{"formula": "(111)-oriented WO3 surface", "sg": "P4/nmm", "case": "terminated by a half layer of O over W", "xc": "r²SCAN", "out-of-plane displacement of outer oxygen atoms (positive away from the slab centre) [angstrom]": 0.63}
{"formula": "(10-11)-oriented huntite CaMg3(CO3)4 surface", "case": "terminated by O over O and C, from the bulk band edges", "xc": "HSE06", "E_vac − E_VBM [eV]": 8.0}
{"formula": "InGaZnO4", "sg": "P2/m", "case": "indium–oxygen divacancy, ordered mixed crystal", "xc": "r²SCAN", "remark": "the host may rearrange around v_In–v_O(+2); a lower state of v_In–v_O(+2) may be missing", "transition level ε(2+/0) measured from the VBM [eV]": -0.28}
{"formula": "TaVO5", "sg": "P21/c", "case": "silicon-on-vanadium substitution, Wyck. 4e, frac. coords [0.15, 0.74, 0.56]", "xc": "r2SCAN with HSE06 band edges", "remark": "further charges may be stable", "unpaired electron number in the q = 0 state": 1, "unpaired electron number in the q = -1 state": 0.00}